Rb2NaInF6 (space group Fm-3m) was studied in GW (G₀W₀@r2SCAN), where its theoretical bandgap equals 9.5 eV.
Within DFT (r2SCAN), LiZn2ScO4 (space group I-42m) (in the LiZn2AlO4 lattice) (remark: without LO-TO splitting) is found to have a highest optical phonon frequency at Γ of 648 cm-1.
Within MACE-MPA-0 (machine-learned potential), CdIn4P4Se (space group R3m) is found to have a cell volume per atom of 27 Å3/atom.
Ti2TaW3 (space group P3m1) was studied in EAM (force field), where its lowest ω_opt(Γ) (< 0 if imaginary) equals 111.0 cm-1.
Within hybrid DFT (HSE06), rhombohedral silver fulminate (AgNCO) (12 GPa) is found to have a theoretical smallest direct gap of 4.280 eV.
Within hybrid DFT (HSE06), Sc2HfIr2 (space group P-3m1) ([11-20] axis strained uniaxially by +1.5%) is found to have a lowest ω_opt(Γ) (< 0 if imaginary) of 122.5 cm-1.
Mg3Zn3Se5Te (space group P3m1) was studied in DFT (PBEsol), where its cell volume per atom equals 25 Å3/atom.
AgHg2InSe4 (space group I-42m) was studied in SCAN+rVV10, where its cell volume per atom equals 28 Å3/atom.
Within DFT (r2SCAN), BaAuZn2 (space group R3m) (in the BaCuZn2 lattice) is found to have a theoretical bandgap of 0.0 eV.
Within TM, Ba3SrTa2Se9 (space group P-3m1) (remark: doubtful: the gap is so narrow that the bands may be inverted) is found to have a me* of 0.24 m0.
Within DFT (PBEsol), MgGa4O7 (space group C2/c) is found to have a ΔHf of -2.1 eV atom⁻¹.
Within LDA (VWN), CoMn (space group Pm-3m) is found to have a near-Fermi-level density of states (DOS, window half-width ≈ 0.2 eV) of 0.995 states/eV per atom, an average Fermi velocity of 2.944 10⁵ m/s, a spin polarization P close to the Fermi level of 80.30 % and a largest local magnetic moment (spin contribution) of 2.666 μ_B.